Calculated properties

bcc potassium metal, (001) biaxial strain, ε = +1% | HISS | electronic DOS in a window of about ±0.2 eV centered on the Fermi energy: 0.671 states/eV per atom | average electron speed at the Fermi level: 9.425 10⁵ m/s
In₂ScYN₄ [P2/m, monoclinic], +2.4% biaxial strain parallel to (001), zero out-of-plane strain | r²SCAN | strain energy per atom: 19.32 meV atom⁻¹ | ⟨σ_∥⟩ (tension positive): 9.879 GPa